{"formula": "surface reaction CH3CH2I* → C2H5* + I* over Ru(0001) at a chd coverage of 1.9 per nm²", "case": "1.59 nm² cell, chd: 1,3-cyclohexadiene", "xc": "RPBE//rev-vdW-DF2", "remark": "the clean surface's cell may differ in width; further bonds break past the saddle", "TS energy shift, covered minus clean surface, gas-referenced [eV]": 0.46}
{"formula": "reaction AlH3(N(CH3)3)* → AlH3* + N(CH3)3* on Rh(111) precovered with 1.3 hfac per nm²", "case": "1.57 nm² cell, hfac: hexafluoroacetylacetonate", "xc": "optB88-vdW//rev-vdW-DF2", "remark": "the same calculation in rev-vdW-DF2 missed its lab check on clean surfaces' barriers; the clean surface was searched harder than the layer; only an estimate, as no saddle converged; the clean surface's value is doubtful; the clean surface's cell may differ in width", "TS energy shift, covered minus clean surface, gas-referenced [eV]": 0.61}
{"formula": "HCOOH* → HCO* + OH* over Ir(111) precovered with acetylacetonate at 3.1 nm⁻²", "case": "1.61 nm² cell, acac: acetylacetonate", "xc": "optB88-vdW//rev-vdW-DF2", "remark": "the same calculation in rev-vdW-DF2 missed its lab check on clean surfaces' barriers; the layer has a lower arrangement that the search missed; counts from the reactant's rearranged layer; the top may be too high, as its layer is in a higher form than the reactant's; the search may have missed a lower arrangement of the layer; it binds differently on the clean surface; the clean surface's cell may differ in width", "TS energy shift, covered minus clean surface, gas-referenced [eV]": 0.61}
{"formula": "elementary step Mo(CH2CHCHCH2)3* → Mo(CH2CHCHCH2)2(CH2CHCCH2)* + H* on H-covered Mo(110) with 11.4 preadsorbed H atoms per nm²", "case": "1.75 nm² cell", "xc": "r2SCAN+rVV10//rev-vdW-DF2", "remark": "the same calculation in rev-vdW-DF2 missed its lab check on clean surfaces' barriers; the clean surface was searched harder than the layer", "TS energy shift, covered minus clean surface, gas-referenced [eV]": 3.28}